free-standing Hf$_{0.5}$Zr$_{0.5}$O$_2$ slab (parent phase: polar orthorhombic Pca21, orientation: (101), cation layers: 12), polar axis: c, ordering: alternate Hf/Zr planes, positive face: F⁻ added, negative face: O → F, count on each face: 1 per 37 Å² cell by one-shot HSE06 on r2SCAN+rVV10 orbitals and geometries (remark: not checked against measurements; the k-mesh can miss a band edge) -> electron affinity (EA) based on the bulk conduction band edge, on the face with positive polarisation charge 2.04 eV, electron affinity E$_{vac}$ − E$_C$ (bulk E$_C$, surface with negative bound polarization charge) 2.33 eV
a free-standing (001) film of 6 cation layers cut from polar orthorhombic (Pca21) ZrO2, polar axis c, at +3% biaxial strain, with 1 × (OH⁻ added on the positive face and H⁺ added on the negative face) per 28 Å² cell by HSE06 on r2SCAN+rVV10 geometries (remark: not checked against measurements; sensitive to the arrangement of H; the k-mesh can miss a band edge) -> electron affinity (EA) based on the bulk conduction band edge, on the face with positive polarisation charge 2.00 eV, electron affinity E$_{vac}$ − E$_C$ (bulk E$_C$, surface with negative bound polarization charge) 1.46 eV
isolated slab with 5 metal-atom layers built from bulk P21/c HfO$_2$ in the ($\bar{1}$11) orientation, with 1 adsorbed H$_2$O per face in a 44 Å² surface unit cell by r2SCAN+rVV10 (remark: not checked against measurements; sensitive to the arrangement of H; the k-mesh can miss a band edge) -> electron affinity E$_{vac}$ − E$_C$ (bulk E$_C$, avg. of both faces) 1.89 eV
unsupported ultrathin film of rutile-phase TiO$_2$ (P42/mnm) consisting of 6 cation planes parallel to (101), 2×1 slab, coverage of 5 HF per 50 Å² on each face by one-shot HSE06 on r2SCAN+rVV10 orbitals and geometries (remark: not checked against measurements; some molecules are loosely bound and turn easily; sensitive to the arrangement of H; one-shot gaps come out too wide in this compound; the k-mesh can miss a band edge) -> electron affinity E$_{vac}$ − E$_C$ (bulk E$_C$, avg. of both faces) 4.49 eV